formula	case	method	shortest bond length between an Zn atom of the adsorbate and an Pd atom of the surface [Å]	shortest bond length between an C atom of the adsorbate and an Pd atom of the surface [Å]
diethylzinc on a clean palladium (111) surface	coverage 0.95 per nm², reacted: split into ZnC2H5 (on Pd) and C2H5 (on Pd), 1 Zn-C bond opened	r2SCAN+rVV10	2.48	2.04